TaMoS3Se (space group P3m1), +0.5% biaxial strain in the (0001) plane by optB88-vdW → density of states within about 0.2 eV of the Fermi level 0.446 states/eV per atom
Cu2NF (space group P-4m2), under biaxial strain of -1.6% in the (001) plane by DFT (PBE) → density of states within about 0.2 eV of the Fermi level 0.330 states/eV per atom, mean Fermi velocity 3.421 10⁵ m/s, energy relative to the unstrained cell 2.981 meV/atom, mean in-plane stress, positive in tension -2.223 GPa